First-principles data

formula, space group, functional, result
trifluorophenylboronic acid, "P2₁/c, monoclinic", r2SCAN+rVV10, average volume of carbon atoms by Bader partitioning 9.8 Å3; average volume of hydrogen atoms by Bader partitioning 3.6 Å3; average volume of boron atoms by Bader partitioning 2.0 Å3; average volume of oxygen atoms by Bader partitioning 16.6 Å3; average volume of fluorine atoms by Bader partitioning 14.6 Å3
NaScNbP₃O₁₂, "R3c, rhombohedral", r²SCAN, average volume of sodium atoms by Bader partitioning 9.7 Å3; average volume of scandium atoms by Bader partitioning 8.0 Å3; average volume of niobium atoms by Bader partitioning 9.1 Å3; average volume of phosphorus atoms by Bader partitioning 2.8 Å3; average volume of oxygen atoms by Bader partitioning 16.9 Å3
RbPtSi, Cmce, r²SCAN, average volume of rubidium atoms by Bader partitioning 30.0 Å3; average volume of platinum atoms by Bader partitioning 37.5 Å3; average volume of silicon atoms by Bader partitioning 19.6 Å3
CsBePaSe4, P21/m, r2SCAN+rVV10, average volume of cesium atoms by Bader partitioning 37.6 Å3; average volume of beryllium atoms by Bader partitioning 2.3 Å3; average volume of protactinium atoms by Bader partitioning 20.0 Å3; average volume of selenium atoms by Bader partitioning 33.4 Å3
Ti₆CO₂N₃, "C2/m, monoclinic", r²SCAN, average volume of titanium atoms by Bader partitioning 8.0 Å3; average volume of carbon atoms by Bader partitioning 12.5 Å3; average volume of oxygen atoms by Bader partitioning 11.1 Å3; average volume of nitrogen atoms by Bader partitioning 11.2 Å3
Sr5Ga2Bi, I4/mcm, r²SCAN, average volume of strontium atoms by Bader partitioning 25.1 Å3; average volume of gallium atoms by Bader partitioning 45.5 Å3; average volume of bismuth atoms by Bader partitioning 66.6 Å3
ThGaRbBr₆, "P3̄1c, trigonal", r2SCAN+rVV10, average volume of rubidium atoms by Bader partitioning 29.6 Å3; average volume of gallium atoms by Bader partitioning 24.0 Å3; average volume of thorium atoms by Bader partitioning 21.4 Å3; average volume of bromine atoms by Bader partitioning 44.0 Å3
NbSe₄, "P4/mcc, tetragonal", r²SCAN, average volume of niobium atoms by Bader partitioning 13.0 Å3; average volume of selenium atoms by Bader partitioning 25.2 Å3
GaEu₃Na₃Sb₄, "P6₃mc, hexagonal", r2SCAN+rVV10, average volume of sodium atoms by Bader partitioning 11.4 Å3; average volume of europium atoms by Bader partitioning 23.2 Å3; average volume of gallium atoms by Bader partitioning 18.6 Å3; average volume of antimony atoms by Bader partitioning 53.3 Å3
Ba₂GeBr₆, "P2₁/c, monoclinic", r2SCAN+rVV10, average volume of barium atoms by Bader partitioning 27.0 Å3; average volume of germanium atoms by Bader partitioning 17.2 Å3; average volume of bromine atoms by Bader partitioning 37.3 Å3
MgIn8Ga2, Cmmm, r²SCAN, average volume of magnesium atoms by Bader partitioning 9.3 Å3; average volume of indium atoms by Bader partitioning 27.8 Å3; average volume of gallium atoms by Bader partitioning 20.8 Å3
Cu₃PdLa₂Sb₄, "P4̄m2, tetragonal", r²SCAN, average volume of lanthanum atoms by Bader partitioning 23.4 Å3; average volume of palladium atoms by Bader partitioning 20.8 Å3; average volume of copper atoms by Bader partitioning 15.6 Å3; average volume of antimony atoms by Bader partitioning 26.8 Å3
Bi₂WO₁₀Te₂, "C2/c, monoclinic", r2SCAN+rVV10, average volume of bismuth atoms by Bader partitioning 17.5 Å3; average volume of tungsten atoms by Bader partitioning 9.1 Å3; average volume of tellurium atoms by Bader partitioning 17.0 Å3; average volume of oxygen atoms by Bader partitioning 13.5 Å3
Zr₂LiNa₃Se₆, "C2/m, monoclinic", r²SCAN, average volume of sodium atoms by Bader partitioning 9.4 Å3; average volume of lithium atoms by Bader partitioning 4.0 Å3; average volume of zirconium atoms by Bader partitioning 13.5 Å3; average volume of selenium atoms by Bader partitioning 36.5 Å3
Mg₃Cs₂SiAs₄, "C222, orthorhombic", r2SCAN+rVV10, average volume of cesium atoms by Bader partitioning 37.9 Å3; average volume of magnesium atoms by Bader partitioning 6.8 Å3; average volume of silicon atoms by Bader partitioning 15.7 Å3; average volume of arsenic atoms by Bader partitioning 41.9 Å3
PtTeSe, "P3m1, trigonal", r2SCAN+rVV10, average volume of platinum atoms by Bader partitioning 19.7 Å3; average volume of tellurium atoms by Bader partitioning 25.4 Å3; average volume of selenium atoms by Bader partitioning 22.8 Å3
BaSe3, Pc, r2SCAN+rVV10, average volume of barium atoms by Bader partitioning 27.6 Å3; average volume of selenium atoms by Bader partitioning 32.9 Å3
Zr₂MnNa₂S₆, "C2/m, monoclinic", r²SCAN, average volume of sodium atoms by Bader partitioning 9.3 Å3; average volume of manganese atoms by Bader partitioning 11.6 Å3; average volume of zirconium atoms by Bader partitioning 12.3 Å3; average volume of sulfur atoms by Bader partitioning 30.7 Å3
PaThN₃, "Pnma, orthorhombic", r²SCAN, average volume of thorium atoms by Bader partitioning 19.2 Å3; average volume of protactinium atoms by Bader partitioning 16.1 Å3; average volume of nitrogen atoms by Bader partitioning 14.5 Å3
ScSr₂SbO₆, "C2/m, monoclinic", r²SCAN, average volume of strontium atoms by Bader partitioning 16.1 Å3; average volume of scandium atoms by Bader partitioning 8.1 Å3; average volume of antimony atoms by Bader partitioning 8.6 Å3; average volume of oxygen atoms by Bader partitioning 13.6 Å3
YRuRhSn, F-43m, r²SCAN, average volume of yttrium atoms by Bader partitioning 13.0 Å3; average volume of ruthenium atoms by Bader partitioning 19.9 Å3; average volume of rhodium atoms by Bader partitioning 19.8 Å3; average volume of tin atoms by Bader partitioning 18.3 Å3
β-copper(II) pyrophosphate, -, r²SCAN, average volume of copper atoms by Bader partitioning 10.2 Å3; average volume of phosphorus atoms by Bader partitioning 2.7 Å3; average volume of oxygen atoms by Bader partitioning 13.6 Å3
silicon, -, r²SCAN, average volume of silicon atoms by Bader partitioning 20.2 Å3
RbWO₈P₂, "P2₁/c, monoclinic", r2SCAN+U, average volume of rubidium atoms by Bader partitioning 26.4 Å3; average volume of tungsten atoms by Bader partitioning 10.2 Å3; average volume of phosphorus atoms by Bader partitioning 2.8 Å3; average volume of oxygen atoms by Bader partitioning 16.5 Å3